{"compound": "MoFe2Rh", "space_group": "I4/mmm", "method": "r²SCAN", "remark": "doubtful", "cell volume per atom [Å³/atom]": 13}
{"compound": "CaMg3Se4", "space_group": "Pm-3m", "method": "PET-OMAD-S (machine-learned potential)", "cell volume per atom [Å³/atom]": 22}
{"compound": "SnI2", "space_group": "C2/m", "method": "BEEF-vdW", "cell volume per atom [Å³/atom]": 43}
{"compound": "Zr2N2Se", "space_group": "P63/mmc", "system": "P = 12 GPa", "method": "HSE06", "cell volume per atom [Å³/atom]": 14}
{"compound": "wurtz-stannite Ag2CdSiS4", "method": "PBEsol+D3", "cell volume per atom [Å³/atom]": 21}
{"compound": "Ca2La4Sn2CN", "space_group": "I4/mmm", "method": "LDA", "cell volume per atom [Å³/atom]": 25}
{"compound": "HfTe", "space_group": "P-6m2", "system": "P = 4 GPa", "method": "LAK", "cell volume per atom [Å³/atom]": 23}
{"compound": "La3PdAl3Si2", "space_group": "P-62m", "method": "PBEsol", "cell volume per atom [Å³/atom]": 21}